Computed values

The (001) surface plane of AgZn4 (C2/m) (16.5 Å slab) was studied in r²SCAN+SOC (remark: doubtful), where its N(E) within ~0.2 eV of E_F equals 0.251 states/eV per atom. Within r²SCAN+SOC, the (110) surface plane of Ti2NbPd (P4/mmm) (11.2 Å slab) is found to have a N(E) within ~0.2 eV of E_F of 1.226 states/eV per atom. Fr2WBr6 (Fm-3m) was studied in BEEF-vdW, where its N(E) within ~0.2 eV of E_F equals 1.599 states/eV per atom. Within r²SCAN+rVV10, the (010) surface plane of Pd6Ag5Bi (Cmmm) (18.7 Å slab) is found to have a N(E) within ~0.2 eV of E_F of 0.293 states/eV per atom. Within DFT (PBEsol), the (100) surface plane of U2Co2Al (P4/mbm) (10.5 Å slab) is found to have a N(E) within ~0.2 eV of E_F of 1.851 states/eV per atom, a spin polarisation of the electronic states near the Fermi level of 39.95 % and a largest atomic spin magnetic moment of 1.897 Bohr magnetons. The (11-20) surface plane of SrLaPt2As2 (P-3m1) (8.6 Å slab) was studied in DFT (r2SCAN), where its N(E) within ~0.2 eV of E_F equals 0.763 states/eV per atom. Within vdW-DF2, the (110) surface plane of Rh5Ni (P4/mmm) (3.8 Å slab) is found to have a N(E) within ~0.2 eV of E_F of 2.319 states/eV per atom. Within DFT (PBEsol), Rb2IrO2F4 (C2/m) is found to have a N(E) within ~0.2 eV of E_F of 0.542 states/eV per atom, a spin polarisation of the electronic states near the Fermi level of 98.45 %, a G_VRH of 11.62 GPa, a Young's modulus E in the Hill approximation of 30.05 GPa, a largest atomic spin magnetic moment of 0.335 Bohr magnetons and a Poisson's ratio from the Hill-averaged bulk and shear moduli of 0.293.